First-principles data

## InGaZnO₄ (amorphous, quench rate = 3 K/ps), Ga atom (bonded to 5 O; to 4 O without the defect; 2.66 Å from the defect) at interstitial H (charge -1; as a hydroxyl; nearest metals Zn at 2.5 Å, Zn at 2.6 Å, Ga at 2.7 Å, Zn at 2.8 Å and Ga at 3.2 Å)
r²SCAN results
remark: not checked against measurements; a learned potential made the glass; metals trap two of the electrons, and in HSE06 such forms are almost never as stable as charge +1; includes a lasting rearrangement of the glass; without the cell's charged background, about 0.2 eV higher per unit of positive charge; with the core hole its sign may differ
initial-state Ga 1s core-level shift (CLS) from the mean Ga binding energy in the defect-free film: 0.55 eV
initial-state Ga 1s core-level binding energy shift relative to the same atom in the defect-free structure: 0.46 eV